Simulation summary

r2SCAN+rVV10 run on bare Al(111), C atom (bonded to 2 F, and to 2 Al of the surface) of intact adsorbed CF2, coverage 0.91 per nm² (remark: at best metastable, as a reacted form is lower) finished: shortest bond length C-F = 1.38 Å, longest bond length C-F = 1.39 Å, shortest bond length C-Al (to the surface) = 2.08 Å, longest bond length C-Al (to the surface) = 2.10 Å, height above the adsorbate-free surface's top heavy atom = 1.7 Å